Simulation summary

amorphous In-Ga oxide (In:Ga = 1:1), O atom (bonded to 2 In and 1 Ga; 2.60 Å from the defect) at an O vacancy holding one H (charge +1; as H on metal; the missing O was bonded to 2 In and 2 Ga; nearest metals In at 2.2 Å, Ga at 2.4 Å, Ga at 2.4 Å, In at 2.8 Å and Ga at 3.4 Å) by r2SCAN (remark: not checked against measurements; a learned potential made the glass; without the cell's charged background, about 0.2 eV higher per unit of positive charge; with the core hole its sign may differ) => initial-state oxygen 1s core-electron binding energy minus its mean value in the film without defects -0.29 eV, initial-state chemical shift of the O 1s XPS binding energy from the same atom's defect-free value -0.14 eV
amorphous InGaZnO4 (cooled at 270 K/ps), Ga atom (neighbours O at 1.88, 1.88, 1.97 and 2.02 Å; H at 1.79 Å; nearest metal Zn at 2.94 Å; 1.53 Å from the defect) at an O vacancy holding one H (charge +1; as H on metal; the missing O was bonded to 2 In and 1 Ga; nearest metals Ga at 1.5 Å, In at 2.2 Å, In at 2.7 Å, Ga at 3.5 Å and Ga at 3.6 Å) by HSE06 on r2SCAN geometries (remark: such values missed their lab check; a learned potential made the glass) => ⁷¹Ga quadrupolar coupling constant C_Q 15.7 MHz, quadrupolar asymmetry parameter ηQ 0.83